First-principles data

NaCl-type scandium monobismuthide was studied in r2SCAN + SOC (remark: The undoped crystal's own electrons and holes change the coefficient by 10 μV/K or more up to 10²¹ per cm³ at 300 K, up to 10²¹ at 600 K and up to 10²¹ at 900 K, and the second set's often at heavier doping and lower temperature too. Those values, of which some even have their sign reversed, hang on the overlap, and on giving electrons and holes the same relaxation time. r2SCAN can close a real gap. HSE06 gives these bands no gap), where its undoped Seebeck coefficient with scattering by density of states (300 K) equals 3 μV/K, its undoped Seebeck coefficient with scattering by density of states (600 K) equals 6 μV/K and its undoped Seebeck coefficient with scattering by density of states (900 K) equals 9 μV/K.
CuGaSeS (Cc) was studied in r2SCAN + SOC (remark: The undoped crystal's own electrons and holes change the coefficient by 10 μV/K or more up to 10¹⁸ per cm³ at 900 K, and the second set's often at heavier doping and lower temperature too. Those values hang on the gap, and on giving electrons and holes the same relaxation time. r2SCAN usually makes a gap too narrow. HSE06 gives these bands a gap of 1.72 eV), where its undoped Seebeck coefficient with scattering by density of states (600 K) equals -753 μV/K and its undoped Seebeck coefficient with scattering by density of states (900 K) equals -493 μV/K.
cubic barium boride (BaB6) (Pm-3m) was studied in HSE06 + SOC, where its undoped Seebeck coefficient with scattering by density of states (300 K) equals -378 μV/K, its undoped Seebeck coefficient with scattering by density of states (600 K) equals -252 μV/K and its undoped Seebeck coefficient with scattering by density of states (900 K) equals -214 μV/K.
chalcopyrite In0.5Ga0.5P (I-42d) was studied in r2SCAN + SOC, where its undoped Seebeck coefficient with scattering by density of states (900 K) equals -861 μV/K.